{"compound": "(001)-oriented GaAs with a clean c(4×4)α surface", "system": "reaction Al(CH3)3(g) → Al(CH3)2* + CH3* (dissociative adsorption; Al(CH3)2 goes to the As atom and CH3 to the Ga atom) at the two atoms of one dimer (bare Ga and bare As), central dimer of the block, 1.28 nm² surface cell", "method": "r2SCAN+rVV10", "d(Al-As) of the new bond, product [angstrom]": 2.49, "d(C-Ga) of the new bond, product [angstrom]": 1.96}